Task: estimate the LAK on r²SCAN geometries result for the F-43m SiGe host with gallium incorporated at 3.12% of the silicon lattice positions (7.3×10²⁰ cm⁻³) (atomically ordered alloy, neutral dopants on a regular lattice, r2SCAN cell of the dopant-free crystal, SOC off) (remark: not checked against measurements).
Answer: cell volume times rms matrix element of the dopant potential between valence states separated by 0.57 Å⁻¹ and lying 0.34 eV from the band edge 75 eV Å³

Task: estimate the HSE06 on r²SCAN geometries result for 4H-SiC:B (P63mc, [B] = 3.0×10²¹ cm⁻³, 6.25% of Si sites) (neutral dopant in a periodic supercell, hexagonal site with 4 C neighbors, undoped r2SCAN lattice parameters, 3m site symmetry, without SOC) (remark: not checked against measurements; another form is close in energy, and other methods may prefer it).
Answer: cell volume times rms matrix element of the dopant potential between valence states separated by 1.18 Å⁻¹ and lying 0.60 eV from the band edge 40 eV Å³

Q: What does LAK on r²SCAN+rVV10 geometries give for 2H-WS2:Ta (P63/mmc, [Ta] = 5.7×10²⁰ cm⁻³, 3.12% of W sites) (layered crystal in bulk form, neutral dopant superlattice, r2SCAN+rVV10 cell parameters of the undoped host, SOC excluded) (remark: not checked against measurements)?
A: The cell volume times rms matrix element of the dopant potential between valence states separated by 0.57 Å⁻¹ and lying 0.52 eV from the band edge is 97 eV Å³.

Task: estimate the r2SCAN result for the F-43m GaAs host with cadmium incorporated at 1.56% of the gallium lattice positions (3.4×10²⁰ cm⁻³) (non-SOC calculation, ordered array of neutral impurities, host at its undoped r2SCAN lattice constants) (remark: not checked against measurements).
Answer: cell volume times rms matrix element of the dopant potential between valence states separated by 0.48 Å⁻¹ and lying 0.20 eV from the band edge 61 eV Å³

Task: estimate the r2SCAN result for the F-43m GaAs host with silicon incorporated at 1.56% of the arsenic lattice positions (3.4×10²⁰ cm⁻³) (non-SOC calculation, ordered array of neutral impurities, host at its undoped r2SCAN lattice constants) (remark: not checked against measurements).
Answer: cell volume times rms matrix element of the dopant potential between valence states separated by 0.48 Å⁻¹ and lying 0.20 eV from the band edge 56 eV Å³

Q: What does TASK on r²SCAN geometries give for Si3Ge (P-4m2) with In on 0.694% of the Si sites (2.5×10²⁰ cm⁻³) (ordered alloy, periodic array of neutral dopants, site beside 2 Si and 2 Ge, at the undoped r2SCAN lattice, site symmetry mm2, no spin-orbit coupling) (remark: not checked against measurements; another form is close in energy, and other methods may prefer it)?
A: The cell volume times rms matrix element of the dopant potential between valence states separated by 0.40 Å⁻¹ and lying 0.08 eV from the band edge is 320 eV Å³.

Q: What does HSE06 on r²SCAN geometries give for germanium (space group Fd-3m) substitutionally doped with boron to 8.1×10²⁰ atoms/cm³ (1.85 atomic percent) (periodic charge-neutral doping, pristine r2SCAN lattice constants, SOC not included, using the L-valley conduction band edge) (remark: not checked against measurements)?
A: The cell volume times rms matrix element of the dopant potential between valence states separated by 0.64 Å⁻¹ and lying 0.47 eV from the band edge is 8 eV Å³.

Task: estimate the TASK on r²SCAN geometries result for GaN (space group P6_3mc) doped with 9.2×10²⁰ cm⁻³ of Zn replacing 2.08% of the Ga atoms (non-SOC calculation, ordered array of neutral impurities, host at its undoped r2SCAN lattice constants) (remark: not checked against measurements).
Answer: cell volume times rms matrix element of the dopant potential between valence states separated by 0.61 Å⁻¹ and lying 0.17 eV from the band edge 61 eV Å³

Task: estimate the TASK on r²SCAN geometries result for InAs (F-43m) with a substitutional silicon concentration of 1.1×10²¹ cm⁻³ (6.25% of the arsenic sublattice) (regular array of uncharged dopant atoms, r2SCAN+rVV10-optimized cell of the undoped host, spin-orbit effects omitted) (remark: not checked against measurements).
Answer: cell volume times rms matrix element of the dopant potential between valence states separated by 0.73 Å⁻¹ and lying 0.26 eV from the band edge 110 eV Å³

Q: What does TASK on r²SCAN+rVV10 geometries give for 2H-MoS2 (space group P63/mmc) with V replacing 4.17% of the Mo atoms (7.7×10²⁰ cm⁻³) (layered crystal in bulk form, neutral dopant superlattice, r2SCAN+rVV10 cell parameters of the undoped host, SOC excluded) (remark: not checked against measurements)?
A: The cell volume times rms matrix element of the dopant potential between valence states separated by 0.66 Å⁻¹ and lying 0.62 eV from the band edge is 87 eV Å³.

Q: What does HSE06 on r²SCAN geometries give for Al-substituted Si3Ge (P-4m2, 6.25% of Ge atoms replaced, dopant density 7.5×10²⁰ cm⁻³) (atomically ordered alloy, neutral dopants on a regular lattice, r2SCAN cell of the dopant-free crystal, SOC off) (remark: not checked against measurements)?
A: The cell volume times rms matrix element of the dopant potential between valence states separated by 0.57 Å⁻¹ and lying 0.32 eV from the band edge is 81 eV Å³.

Task: estimate the r2SCAN result for InP (F-43m) with Be on 3.7% of the In sites (7.3×10²⁰ cm⁻³) (periodic array of neutral dopants, at the undoped r2SCAN+rVV10 lattice, no spin-orbit coupling) (remark: not checked against measurements).
Answer: cell volume times rms matrix element of the dopant potential between valence states separated by 0.62 Å⁻¹ and lying 0.28 eV from the band edge 4 eV Å³